Q: What does HSE06 give for the Si–Nb complex (Si_Hf–Nb_Hf) in monoclinic HfO2 (P21/c) (charge -1, spin 1, about C1 symmetry, nucleus: Nb with 7 O at 2.10 to 2.31 Å, part of the defect and with the most spin) (remark: transition-metal guests' couplings missed their lab check; the orbital term is left out, and may be large)?
A: The axial ⁹³Nb hyperfine coupling b (A∥ = a + 2b) is -22.5 MHz.

Q: What does r²SCAN on HSE06 geometries give for Nb on Zr's site next to Y on Zr's site in monoclinic ZrO2 (P21/c) (charge -1, spin 1/2, about C1 symmetry, nucleus: Nb with 7 O at 2.01 to 2.28 Å, part of the defect and with the most spin) (remark: transition-metal guests' couplings missed their lab check; the orbital term is left out, and may be large; in a test radical the isotropic part was over 25% off the all-electron value)?
A: The axial ⁹³Nb hyperfine coupling b (A∥ = a + 2b) is 80.0 MHz.